Within rev-vdW-DF2//r2SCAN+rVV10, the reaction O-H* + MoCl5 → O-MoCl4* + HCl at a full inhibitor layer of butanethiol (bound by BuSH + OH* → C4H9S* + H2O; 5.6 per nm²), less one molecule per cell, on Cu2O(100) with 5.6 bridging OH per nm² (a model of copper's native oxide) (1.43 nm² cell) (remark: not checked against measurements) is found to have a transition-state energy (relative to the separated reactants) of 0.08 eV, an activation barrier (from the adsorbed state) of 1.01 eV, a shift of the transition-state energy by the inhibitor (inhibited less uninhibited surface, each at its best site) of 1.57 eV, a reaction energy (from the separated reactants to the adsorbed products) of -0.25 eV and a reaction energy (from the separated reactants to the separated products) of -0.49 eV.

The reaction O-[C3H9Si]* + Hf(NMe2)4 → O-Hf(NMe2)3* + [C3H9Si]NMe2 (Hf(NMe2)4 = tetrakis(dimethylamido)hafnium) at a full inhibitor layer of (dimethylamino)trimethylsilane (bound by SiMe3(NMe2) + H* → SiC3H9* + C2H7N; 2.7 per nm²) on native oxide of molybdenum, modeled as amorphous MoO<sub>3</sub> with 4.1 OH per nm² (slab cell with a surface area of 1.46 nm²) was studied in HSE06-D3(BJ)//r2SCAN+rVV10 (remark: not checked against measurements; a structure isn't fully relaxed; from a constrained structure, not a true saddle; one patch of a glass that a learned potential made), where its transition-state energy (relative to the separated reactants) equals 1.62 eV and its activation barrier (from the adsorbed state) equals 2.50 eV.

Within rev-vdW-DF2//r2SCAN+rVV10, the reaction [C2H3O2]* + MoO2(acac)2 → acac* + [C2H3O2]MoO2(acac) (MoO2(acac)2 = bis(acetylacetonato)dioxomolybdenum) at a full inhibitor layer of acetic acid (bound by AcOH + NH2* → C2H3O2* + NH3; 4.3 per nm²), less one molecule per cell, on amorphous Si<sub>3</sub>N<sub>4</sub> with surface densities of 4.3 NH<sub>2</sub> and 4.3 NH per nm² (slab cell with a surface area of 1.16 nm²) (remark: not checked against measurements; a higher saddle may lie on the way; a structure isn't fully relaxed; from a constrained structure, not a true saddle; its edge-sharing tetrahedra may be unusually reactive; one patch of a glass that a learned potential made; the slab has a lower form) is found to have a transition-state energy (relative to the separated reactants) of 2.48 eV.

Within HSE06-D3(BJ)//r2SCAN+rVV10, the reaction [C4H9O3P]H* + MoO2Cl2 → [C4H9O3P]MoO2Cl* + HCl at a full inhibitor layer of butylphosphonic acid (bound by BuPO3H2 + OH* → PC4H10O3* + H2O; 3.4 per nm²) on amorphous TiO2 with 4.1 OH per nm² (1.46 nm² cell) (remark: not checked against measurements; from a constrained structure, not a true saddle; one patch of a glass that a learned potential made; the products lie above the transition state) is found to have a transition-state energy (relative to the separated reactants) of -0.41 eV.

Within rev-vdW-DF2//r2SCAN+rVV10, the reaction O-[C4H12NSi]* + Hf(NMe2)4 → O-Hf(NMe2)3* + [C4H12NSi]NMe2 (Hf(NMe2)4 = tetrakis(dimethylamido)hafnium) at a full inhibitor layer of bis(dimethylamino)dimethylsilane (bound by SiMe2(NMe2)2 + H* → SiC4H12N* + C2H7N; 0.7 per nm²) on methylated amorphous SiO2 (a model of SiOCH), with 2.8 Si-CH3 and 1.4 OH per nm² (1.45 nm² cell) (remark: not checked against measurements; one patch of a glass that a learned potential made; the slab may have a lower form) is found to have a transition-state energy (relative to the separated reactants) of 1.40 eV, an activation barrier (from the adsorbed state) of 2.12 eV, a reaction energy (from the separated reactants to the adsorbed products) of -0.54 eV and a reaction energy (from the separated reactants to the separated products) of -0.46 eV.

The reaction Hf(NMe2)4 → HfC8H24N4(H)* (in which the surface's O-H bond parts, with what it took from the surface in brackets; Hf(NMe2)4 = tetrakis(dimethylamido)hafnium) at a full inhibitor layer of hexanethiol (bound by HexSH + OH* → C6H13S* + H2O; 4.2 per nm²), less one molecule per cell, on a-HfO<sub>2</sub> (6.7 OH/nm²) (slab cell with a surface area of 1.19 nm²) was studied in rev-vdW-DF2//r2SCAN+rVV10 (remark: not checked against measurements; from a constrained structure, not a true saddle; one patch of a glass that a learned potential made; the reference layer relaxed to a lower form; the top may be a constrained point on the way into the layer), where its transition-state energy (relative to the separated reactants) equals -0.31 eV and its shift of the transition-state energy by the inhibitor (inhibited less uninhibited surface, each at its best site) equals 1.57 eV.

The reaction Hf(MeCp)2Me(OMe) → Hf(MeCp)2(OMe)* + Me* (Hf(MeCp)2Me(OMe) = methoxo(methyl)bis(methylcyclopentadienyl)hafnium) at a full inhibitor layer of butylphosphonic acid (bound by BuPO3H2 → PC4H10O3* + ½ H2; 5.4 per nm²) on clean W(110) (slab cell with a surface area of 1.48 nm²) was studied in rev-vdW-DF2//r2SCAN+rVV10 (remark: not checked against measurements; a surface atom is drawn up, over an unknown barrier; from a constrained structure, not a true saddle; its electronic state is in doubt; the inhibitors move aside, over an unknown barrier), where its transition-state energy (relative to the separated reactants) equals 11.59 eV, its activation barrier (from the adsorbed state) equals 12.14 eV and its shift of the transition-state energy by the inhibitor (inhibited less uninhibited surface, each at its best site) equals 14.13 eV.

Within r2SCAN+rVV10, the reaction Ru(cymene)(chd) → Ru(cymene)* + chd (Ru(cymene)(chd) = (1,3-cyclohexadiene)(p-cymene)ruthenium) on amorphous WO<sub>3</sub> with 4.1 OH/nm² (model of the native oxide on W) (slab cell with a surface area of 1.46 nm²) (remark: this method missed its lab check on barriers; a lower path may exist; from a constrained structure, not a true saddle; one patch of a glass that a learned potential made) is found to have a transition-state energy (relative to the separated reactants) of 0.76 eV.